First-principles data

Calculations on the elementary step CH₃CH₂OH* → CH₃CH₂O* + H* on the Ru(0001) surface precovered by 1.9 chd nm⁻² (1.59 nm² cell, chd: 1,3-cyclohexadiene) with harmonic transition-state theory on optB88-vdW//rev-vdW-DF2 (remark: the same calculation in rev-vdW-DF2 missed its lab check on clean surfaces' barriers; any barrier to entering the layer is left out) yield a log10 of the reactive sticking coefficient at 300 °C, neglecting site blocking by the layer of -0.6.
Calculations on the reaction MoCp(CO)2(NO)* → MoCp(CO)(NO)* + CO* on Mo(110) precovered with 6.8 O per nm² (surface cell area 1.75 nm²) with harmonic transition-state theory on rev-vdW-DF2 (remark: this method missed its lab check on clean surfaces' barriers; the barrier may be too high, as the path starts above the reactants' lowest state; may be too fast, as any rise to the separated fragments isn't counted) yield a log10 of the reactive sticking coefficient at 300 °C, neglecting site blocking by the layer of 0.0.